Calculated properties

Pt4PbGe6P6 [R-3] was studied in PBEsol, where its net magnetic moment μ equals 0.00 μB/atom.